Formula  Symmetry  Method  Remark  ΔHf [eV/atom]
CaIrSi₃ (calcium iridium silicide)  I4mm, No. 107  DFT-PBE  -  -0.63
Hf₂ZrGeO₈  Pmm2, No. 25  DFT-r2SCAN  -  -3.10
FePtB₂ (iron platinum boride)  Amm2, No. 38  DFT-r2SCAN  doubtful: it includes the strain energy of another functional's geometry  -0.04
CdZn2P2  P-42m  SevenNet-0 (machine-learned potential)  -  0.02
GaAlO₃ (gallium aluminum oxide)  R3m, No. 160  MACE-MPA-0 (machine-learned potential)  -  -2.55
Cs₆CoZnCl₁₀ (cesium cobalt zinc chloride)  I4̄2m, No. 121  DFT-PBEsol  -  -1.70
SnCdS₂ (tin cadmium sulfide)  P4/mmm, No. 123  rVV10  -  -0.60
SbAlN₂  Cm, No. 8  optB88-vdW  doubtful: it includes the strain energy of another functional's geometry  -0.51